We ran HSE on W₂VC₂Si in Amm2 (remark: doubtful: it includes the strain energy of another functional's geometry) and found that its formation enthalpy is -0.10 eV atom⁻¹.

When Fe₂Pd₃Zn in P4/mmm is calculated with HSEsol (remark: without LO-TO splitting), the highest optical phonon frequency at Γ is 247 cm⁻¹.

We ran HSE on Ag₃PS₄ in Pmn2₁ (remark: without LO-TO splitting) and found that its highest optical phonon frequency at Γ is 550 cm⁻¹.

We ran r²SCAN on SnSi3 in P3m1 and found that its atomic volume is 23.5 Å^3/atom.

When Mo₂GaC MAX phase is calculated with DFT-LDA, the minimum optical phonon frequency ω_min at the Γ point (imaginary modes negative) is 84.64 cm⁻¹.

We ran GGA-PBEsol on MgZn₄Se₄Te in Imm2 and found that its minimum optical phonon frequency ω_min at the Γ point (imaginary modes negative) is 42.08 cm⁻¹.

When Zn₄SSe₂Te in Pmm2 is calculated with HISS (remark: without LO-TO splitting), the highest optical phonon frequency at Γ is 299 cm⁻¹.

When Ni₄Au in R3̄m (at p = 4 GPa) is calculated with MS1, the electronic DOS in a window of about ±0.2 eV centered on the Fermi energy is 1.063 states/eV per atom, the spin polarisation near the Fermi level is -71.84 % and the highest spin moment of any atom is 0.831 μB.

We ran r2SCAN+SOC on Ti₂TaPd₃Ge₃ in Amm2 and found that its formation enthalpy is -0.60 eV atom⁻¹.

When ScMnAsO in P4/nmm (+1% biaxial strain in the (001) plane, other dimensions held) is calculated with PBEsol+SOC, the magnetic moment per atom is 0.45 μB/atom.

When BaSrAgBi in F4̄3m (in the BaCaAgBi lattice) is calculated with HSE, the computed lowest direct band-gap energy E_dir is 0.781 eV.

We ran PET-OMat-S (machine-learned potential) on CdGa₂Te₂Se₂ in C2 (remark: without LO-TO splitting) and found that its highest optical phonon frequency at Γ is 224 cm⁻¹.

We ran PET-OMAD-S (machine-learned potential) on Mg₂CdZnTe₄ in R3m and found that its stiffness matrix element C44 is 31.67 GPa, its ν_VRH is 0.322, its longitudinal acoustic velocity (polycrystalline average) is 3.659 km/s, its polycrystalline transverse sound velocity is 1.874 km/s and its θD^el is 212.9 K.

We ran r2SCAN+D3(BJ) on C₃S₂ in Cmce (at p = 0.5 GPa) and found that its minimum optical phonon frequency ω_min at the Γ point (imaginary modes negative) is 29.51 cm⁻¹.

When CuInSO in C2/m is calculated with r2SCAN+D3(BJ), the atomic volume is 17.2 Å^3/atom.

We ran PBEsol+DMFT on La₂Mn₄Al₃GaC₂ in I4mm and found that its maximum long-time d-shell magnetic moment in the paramagnetic phase is 1.571 μB, its maximum short-time (τ = 0) d-shell moment is 2.475 μB and its quasiparticle mass enhancement factor m*/mb is 3.439.